First-principles data

formula & space group & case & functional & remark & result \\
\hline
wurtzite aluminium nitride & P6$_3$mc & Ti atom occupying an Al lattice site next to a Zn atom occupying an Al lattice site ($\mathrm{Ti_{Al}}$–$\mathrm{Zn_{Al}}$), in its lowest form at each charge & HSE06 & not checked against measurements & lowest principal value of the elastic dipole (positive if it expands the crystal) (charge +1, Fermi level at the valence band top) 8.0 eV; middle principal value of the elastic dipole (positive if it expands the crystal) (charge +1, Fermi level at the valence band top) 8.6 eV; highest principal value of the elastic dipole (positive if it expands the crystal) (charge +1, Fermi level at the valence band top) 9.7 eV \\
cubic BAs & F-43m & Zn on B's site, in its lowest form at each charge & r2SCAN & not checked against measurements & lowest principal value of the elastic dipole (positive if it expands the crystal) (charge 0) 7.4 eV; middle principal value of the elastic dipole (positive if it expands the crystal) (charge 0) 15.2 eV; highest principal value of the elastic dipole (positive if it expands the crystal) (charge 0) 15.2 eV \\
monoclinic hafnium dioxide & P2$_1$/c & Ca atom occupying a Hf lattice site next to a vacant O site ($\mathrm{Ca_{Hf}}$–$\mathrm{Va_{O}}$), in its lowest form at each charge & HSE06 & the supercell may bias an open shell's anisotropy; not checked against measurements & lowest principal value of the elastic dipole (positive if it expands the crystal) (charge -1, Fermi level at the valence band top) 4.5 eV; middle principal value of the elastic dipole (positive if it expands the crystal) (charge -1, Fermi level at the valence band top) 4.9 eV; highest principal value of the elastic dipole (positive if it expands the crystal) (charge -1, Fermi level at the valence band top) 11.1 eV \\
monoclinic ZrO2 & P21/c & Cl on O's site next to Ga on Zr's site, in its lowest form at each charge & r2SCAN & not checked against measurements & lowest principal value of the elastic dipole (positive if it expands the crystal) (charge -2, Fermi level at the valence band top) 7.2 eV; middle principal value of the elastic dipole (positive if it expands the crystal) (charge -2, Fermi level at the valence band top) 12.8 eV; highest principal value of the elastic dipole (positive if it expands the crystal) (charge -2, Fermi level at the valence band top) 13.9 eV \\